When Au2Cd3 (R-3m) is calculated with r²SCAN+rVV10, the atomic volume is 19 Å³/atom. We ran DFT (r2SCAN) on PtAg2In (I-4m2) and found that its ΔEf is -0.2 eV per atom.